Calculated properties

Q: What does LAK on r²SCAN geometries give for an In atom (with a share of the trapped electrons; neighbours O at 2.13, 2.13, 2.22, 2.52 and 2.63 Å; nearest metal In at 3.15 Å; 1.77 Å from the defect) at an O vacancy (charge 0; the missing O was bonded to 3 In; nearest metals In at 1.8 Å, In at 1.8 Å, In at 2.1 Å, Ga at 3.6 Å and Zn at 3.7 Å) in amorphous In-Ga-Zn oxide (In:Ga:Zn = 3:1:2) (remark: such values missed their lab check, which had only other elements; a learned potential made the glass)?
A: The ¹¹⁵In quadrupolar coupling constant C_Q is 184 MHz and the EFG tensor asymmetry is 0.80.

Q: What does RPBE//rev-vdW-DF2 give for surface decomposition of C$_{2}$H$_{2}$* to CHC* + H* on the Si termination of Mo$_{3}$Si(110) (remark: not checked against measurements)?
A: The ΔE of reaction with adsorbates at infinite separation is 0.75 eV.

Q: What does BEEF-vdW on rev-vdW-DF2 geometries give for an ordered monolayer of the thiol C2H6S (R-SH → RS* + ½ H2, R = ethyl) on clean silver (111) surface (surface density 3.97 molecules per nm², 2 in each cell) (remark: not checked against measurements)?
A: The bare-surface work function Φ$_{0}$ is 4.67 eV.

Q: What does optB88-vdW//rev-vdW-DF2 give for CH3Br adsorbed on Mo(110) (remark: the same calculation in rev-vdW-DF2 missed its lab check)?
A: The chemisorption or physisorption energy (negative if bound) is -0.93 eV and the energy of formation from CH$_{4}$(g), HBr(g) and H$_{2}$(g) is -0.20 eV.